1. tetragonal Ba₂ZrTiO₆ (P4mm, No. 99), (001) in-plane biaxial strain of -1.2%: DFT-PBE (remark: doubtful) mh* (harmonic average over directions) 1.259 m_0
2. SrCaRu2O6 (Amm2), +1.6% uniaxial strain along [001], other dimensions held: DFT-PBEsol E_strained − E_unstrained 1.658 meV atom⁻¹, uniaxial stress (tension positive) 3.449 GPa